Simulation summary

Be2Pb5S5Se2 (Cm)
functional: GGA-PBEsol
effective mass of electrons: 0.53 m0